- KNp(AsO4)2 (space group C2/m): r²SCAN+U field gradient Vzz (K) -2.00 ×10²¹ V/m², field gradient's asymmetry (K) 0.07, quadrupole coupling size (K) 2.91 MHz, highest NQR line (K) 1.46 MHz, field gradient Vzz (As) -13.2 ×10²¹ V/m², field gradient's asymmetry (As) 0.62
- TlCoNpS3 (space group Cmcm): r2SCAN field gradient Vzz (Tl) 3.73 ×10²¹ V/m², field gradient's asymmetry (Tl) 0.83, field gradient Vzz (Co) 3.24 ×10²¹ V/m², field gradient's asymmetry (Co) 0.59, quadrupole coupling size (Co) 32.9 MHz, highest NQR line (Co) 6.79 MHz
- CaCu5-type GdFe<sub>5</sub> (space group P6/mmm): r2SCAN reflectance (450 nm) 52 %, reflectance (550 nm) 53 %, reflectance (633 nm) 54 %, reflectance (650 nm) 55 %
- iron(III) oxyfluoride (FeOF) (space group P4<sub>2</sub>/m): r²SCAN+U bulk over shear modulus 2.20, longitudinal sound speed 7.15 km/s, transverse sound speed 3.80 km/s, mean sound speed 4.25 km/s, Debye temperature 570 K, minimum lattice thermal conductivity 1.7 W/(m K)